DFT results

| Formula | Space group | System | Theory | Remark | Result |
|---|---|---|---|---|---|
| zincblende gallium bismuthide | - | - | MS2 | - | density of states within about 0.4 eV of the Fermi energy 0.119 states/eV per atom |
| PtCuRu2O8 | Immm | - | LDA | - | density of states within about 0.4 eV of the Fermi energy 0.644 states/eV per atom |
| GaAlPt4Sc6 | C2/m | - | HSE06 | - | density of states within about 0.4 eV of the Fermi energy 0.458 states/eV per atom; highest Γ-point phonon frequency of the simulation cell 378.7 cm-1 |
| Pd3MnO6 | Cmmm | - | PBEsol | - | density of states within about 0.4 eV of the Fermi energy 0.358 states/eV per atom; spin polarization near the Fermi level -23.20 %; highest Γ-point phonon frequency of the simulation cell 711.9 cm-1; maximum site-projected spin moment 3.548 μB |
| Al10TaNb | P312 | - | r2SCAN | - | density of states within about 0.4 eV of the Fermi energy 0.514 states/eV per atom |
| germanium arsenide | C2/m | - | MS-B86bl | - | density of states within about 0.4 eV of the Fermi energy 0.051 states/eV per atom |
| silver gallium selenide | P3m1 | - | PBEsol | - | density of states within about 0.4 eV of the Fermi energy 0.176 states/eV per atom |
| lanthanum dicarbide | Fmmm | - | r2SCAN | - | density of states within about 0.4 eV of the Fermi energy 0.333 states/eV per atom; highest Γ-point phonon frequency of the simulation cell 1688 cm-1 |
| Cu2NiCoRu2Ti6 | I4mm | - | HSE06 | - | density of states within about 0.4 eV of the Fermi energy 0.605 states/eV per atom; highest Γ-point phonon frequency of the simulation cell 320.4 cm-1 |
| Al4ScY3Ge4 | Cm | - | PBEsol | - | density of states within about 0.4 eV of the Fermi energy 0.317 states/eV per atom; Voigt–Reuss–Hill shear modulus 56.66 GPa; E_Hill 140.3 GPa; highest Γ-point phonon frequency of the simulation cell 325.0 cm-1; ΔE_mix vs. Cmcm ScAlGe and Cmcm YAlGe 9.730 meV per atom; Voigt-Reuss-Hill Poisson ratio ν_VRH 0.238 |
| VLuS4 | C2/c | same cell size and shape as LuNbS4 | BEEF-vdW | - | density of states within about 0.4 eV of the Fermi energy 0.269 states/eV per atom |
| NiCu2I4 | I-42m | - | PBEsol | - | density of states within about 0.4 eV of the Fermi energy 0.740 states/eV per atom; highest Γ-point phonon frequency of the simulation cell 197.3 cm-1; maximum site-projected spin moment 0.894 μB |
| SnPb5S5Te | P3m1 | (11-20)-plane biaxial strain: -2% | rMS-RPBEl | - | density of states within about 0.4 eV of the Fermi energy 0.058 states/eV per atom |
| GaAl2Cd3Ir6 | Cmmm | - | HSE06 | - | density of states within about 0.4 eV of the Fermi energy 0.232 states/eV per atom; highest Γ-point phonon frequency of the simulation cell 351.2 cm-1 |
| Pt3S2O2Te2 | Cm | - | optPBE-vdW | - | density of states within about 0.4 eV of the Fermi energy 0.216 states/eV per atom |
| BiNi2In4Ag2Sb3 | C2 | - | PBEsol | - | density of states within about 0.4 eV of the Fermi energy 0.460 states/eV per atom |
| LaGdLu2Co4Si4 | Imm2 | - | PBEsol | - | density of states within about 0.4 eV of the Fermi energy 0.809 states/eV per atom; spin polarization near the Fermi level 4.37 %; Voigt–Reuss–Hill shear modulus 42.04 GPa; E_Hill 108.0 GPa; highest Γ-point phonon frequency of the simulation cell 377.6 cm-1; maximum site-projected spin moment 7.026 μB |
| In3AlN2PAs | Cm | - | r2SCAN | - | density of states within about 0.4 eV of the Fermi energy 0.095 states/eV per atom; highest Γ-point phonon frequency of the simulation cell 677.4 cm-1; ΔE_mix vs. Cm In4N2PAs and Cm Al4N2PAs -44.60 meV per atom |
| RhIr3YCa | R3m | - | r²SCAN+SOC | - | density of states within about 0.4 eV of the Fermi energy 0.748 states/eV per atom; ΔE_mix vs. F-43m CaYIr4 and F-43m CaYRh4 -9.842 meV per atom |
| palladium monotelluride | Cmcm | - | HSE12 | - | density of states within about 0.4 eV of the Fermi energy 0.382 states/eV per atom |
| TiSi4TaC6 | P3m1 | (10-10)-plane biaxial strain: +1.2% | r²SCAN+SOC | doubtful: the average over energy may be far from the value at the Fermi level itself, and can even change the other way | density of states within about 0.4 eV of the Fermi energy 0.169 states/eV per atom |
| Nb11Os | Immm | at 3 GPa | HISS | - | density of states within about 0.4 eV of the Fermi energy 0.847 states/eV per atom |
| ZnAg2SiS2Te2 | Fmm2 | - | rVV10 | - | density of states within about 0.4 eV of the Fermi energy 0.092 states/eV per atom |
| AuPd4Fe | Pmmm | - | HSE06 | - | density of states within about 0.4 eV of the Fermi energy 0.429 states/eV per atom; spin polarization near the Fermi level -40.09 %; maximum site-projected spin moment 3.744 μB |
| iron mononitride | I4/mmm | - | HSE03 | - | density of states within about 0.4 eV of the Fermi energy 0.264 states/eV per atom; highest Γ-point phonon frequency of the simulation cell 533.0 cm-1; maximum site-projected spin moment 3.951 μB |
| IrSiGe | Pmn21 | - | GAM | - | density of states within about 0.4 eV of the Fermi energy 0.314 states/eV per atom; ΔE_mix vs. Pnnm IrGe2 and Pnnm IrSi2 -12.28 meV per atom |
| Cu2ScO4 | I41/a | - | PBEsol | - | density of states within about 0.4 eV of the Fermi energy 0.413 states/eV per atom; spin polarization near the Fermi level 27.69 %; Voigt–Reuss–Hill shear modulus 58.62 GPa; E_Hill 159.1 GPa; elastic stiffness constant C11 268.0 GPa; elastic stiffness constant C12 135.1 GPa |
| ScFe2VN | P4/mmm | - | r2SCAN | - | density of states within about 0.4 eV of the Fermi energy 0.686 states/eV per atom; spin polarization near the Fermi level -5.89 %; highest Γ-point phonon frequency of the simulation cell 636.6 cm-1; maximum site-projected spin moment 2.201 μB |
| germanium ditelluride | P21/c | at a pressure of 3 GPa | r²SCAN+D3(BJ) | - | density of states within about 0.4 eV of the Fermi energy 0.213 states/eV per atom |
| WSi5C6 | C222 | - | MGGAC | - | density of states within about 0.4 eV of the Fermi energy 0.393 states/eV per atom |
| Ta2TiC3 | C2/m | - | PBEsol | - | density of states within about 0.4 eV of the Fermi energy 0.302 states/eV per atom |
| Zr2TaRu6Sn3 | Cmmm | - | AM05 | - | density of states within about 0.4 eV of the Fermi energy 0.523 states/eV per atom |